Na2LiAu3 (P63/mmc) / r2SCAN+SOC / D(E) averaged from about 0.4 eV below to about 0.4 eV above E_F 0.248 states/eV per atom